MnScInBr6 (P312)
functional: r2SCAN+U+rVV10
first-order pressure coefficient of the electronic gap: -305 meV/GPa
theoretical dE_g/d ln V: 5.32 eV
theoretical derivative of the smallest direct gap with respect to ln V: 5.55 eV
logarithmic volume derivative of the magnetic moment: 0.02
incompressibility K: 17.5 GPa

YIrZn2 (Pnma)
functional: r²SCAN
D(EF): 0.48 per eV per atom

C14H26MgO20S2 (P-1)
functional: r2SCAN+rVV10
hole effective mass mh* at 2° from [010]: 2.3 m_e

MnPd6Au2 (C2/m)
functional: r²SCAN
logarithmic volume derivative of the magnetic moment: 0.23
incompressibility K: 168 GPa

LaYCo2Ge4 (Amm2)
functional: r²SCAN
shortest Co–Ge distance: 2.24 Å
shortest Y–Ge distance: 3.09 Å
shortest La–Ge distance: 3.18 Å

PtAsS (Pca2_1)
functional: r²SCAN
spectral reflectance R(λ) at 450 nm: 44 %
spectral reflectance R(λ) at 550 nm: 41 %
spectral reflectance R(λ) at 633 nm: 33 %
spectral reflectance R(λ) at 650 nm: 31 %

Ag3SnCl8 (C222)
functional: r2SCAN+rVV10
average Bader charge of Ag: 0.72 e
average Bader charge of Sn: 2.12 e
average Bader charge of Cl: -0.53 e

chlorine (Cmce)
functional: r2SCAN+rVV10
electron effective mass along c: 1.2 m_e
electron effective mass me* along the b direction: 3.7 m_e
electron effective mass me* along the a direction: 11 m_e

HoCr2Al20 (Fd-3m)
functional: r²SCAN
electric field gradient (EFG) Vzz at holmium nuclei: 0.00 ×10²¹ V/m²
electric field gradient (EFG) Vzz at chromium nuclei: -1.83 ×10²¹ V/m²
asymmetry parameter η of the Cr EFG tensor: 0.00
magnitude of the Cr quadrupole coupling constant: 6.65 MHz
highest ν_NQR(Cr): 3.32 MHz

Ba2PtGaN (P2_1/m)
functional: r2SCAN+rVV10
maximum ρλ over the transport axes: 204 ×10⁻¹⁶ Ω m²

Mn2GeSe4 (Pnma)
functional: r²SCAN
number of electrons in occupied 3d states per Mn atom: 5.3
occupied Mn 3d band centre relative to the VBM: -3.25 eV
number of electrons in occupied 4s states per Ge atom: 1.3
occupied Ge 4s band centre relative to the VBM: -10.31 eV
number of electrons in occupied 4p states per Ge atom: 2.2
number of electrons in occupied 4p states per Se atom: 4.7

KCr2O4 (P2/m)
functional: r2SCAN+U
spectral reflectance R(λ) at 450 nm: 12 %
spectral reflectance R(λ) at 550 nm: 9 %
spectral reflectance R(λ) at 633 nm: 7 %
spectral reflectance R(λ) at 650 nm: 8 %

HfNi15Sn4 (P4/mmm)
functional: r²SCAN
average Bader charge of Hf: 1.59 e
average Bader charge of Ni: -0.26 e
average Bader charge of Sn: 0.57 e

GdCoOsSi2 (I-4m2)
functional: r²SCAN
number of electrons in occupied 5d states per Os atom: 7.3
mean energy of the filled osmium 5d states measured from the Fermi level: -2.97 eV
number of electrons in occupied 3p states per Si atom: 2.9
mean energy of the filled silicon 3p states measured from the Fermi level: -3.79 eV

BiTiS3 (Pnma)
functional: r2SCAN+rVV10
electric field gradient (EFG) Vzz at bismuth nuclei: -29.5 ×10²¹ V/m²
asymmetry parameter η of the Bi EFG tensor: 0.73
magnitude of the Bi quadrupole coupling constant: 301 MHz
highest ν_NQR(Bi): 47.9 MHz
electric field gradient (EFG) Vzz at titanium nuclei: -4.57 ×10²¹ V/m²
asymmetry parameter η of the Ti EFG tensor: 0.11

Cs2EuI4 (I4/mmm)
functional: r2SCAN+rVV10
theoretical lowest direct bandgap: 0.99 eV
theoretical band gap with SOC: 0.69 eV